First-principles data

the aqueous equilibrium [Co(H2PO4)2(H2O)4] + H2PO4⁻ ⇌ [Co(H2PO4)3(H2O)3]⁻ + H2O, ligand, in any protonation state: phosphate
functional: ωB97M-V/SMD//B3LYP-D4 with 12 explicit outer waters
remark: this method missed its lab check; the method's mean absolute error on like measurements is 2.5 log units
base-10 logarithm of the binding constant K at 25 °C: -1.2
Δ_rG° at 25 °C: 6.7 kJ/mol